Simulation summary

a gallium vacancy near the interface of SiO<sub>2</sub> with the two polar faces of Al<sub>0.25</sub>Ga<sub>0.75</sub>N (site 5.8 Å inside Al<sub>0.25</sub>Ga<sub>0.75</sub>N from interface 1, where the metal face (0001) of Al<sub>0.25</sub>Ga<sub>0.75</sub>N meets SiO<sub>2</sub>, with 4 N nearest neighbours) was studied in TASK (remark: one site in one model; one charge is only metastable; the defect moves or rebonds away from this site; includes a wider rearrangement of the stack; not converged with the cell's size; an unsure charge correction; the same calculation in HSE06 missed its lab check), where its ε(+4/+3) − E<sub>VBM</sub>, Al<sub>0.25</sub>Ga<sub>0.75</sub>N equals -0.31 eV.

an As-for-Si substitution at a Si dangling bond with three N back-bonds near the interface of Si<sub>3</sub>N<sub>4</sub> on polar Al<sub>0.25</sub>Ga<sub>0.75</sub>N surfaces (amorphous Si<sub>3</sub>N<sub>4</sub> on Al<sub>0.25</sub>Ga<sub>0.75</sub>N(000-1) (N face), interface no. 2, 1.0 Å from the interface into the Si<sub>3</sub>N<sub>4</sub>) was studied in HISS (remark: one site in one model; the glass itself may hold the carrier; includes a wider rearrangement of the stack; the same calculation in HSE06 missed its lab check), where its ε(+1/0) − E<sub>VBM</sub>, Al<sub>0.25</sub>Ga<sub>0.75</sub>N equals 0.86 eV.

N vacancy close to the Al<sub>0.25</sub>Ga<sub>0.75</sub>N(0001)/Al<sub>2</sub>O<sub>3</sub> interface (1.5 Å from the Al<sub>2</sub>O<sub>3</sub>/Ga-face Al<sub>0.25</sub>Ga<sub>0.75</sub>N(0001) interface (interface 1), on the Al<sub>0.25</sub>Ga<sub>0.75</sub>N side) was studied in TASK (remark: one site in one model; a metastable level in HSE06; the defect moves or rebonds away from this site; includes a wider rearrangement of the stack; a lower state of another sort isn't counted; an unsure charge correction; the same calculation in HSE06 missed its lab check), where its ε(+3/+2) − E<sub>VBM</sub>, Al<sub>0.25</sub>Ga<sub>0.75</sub>N equals 1.76 eV.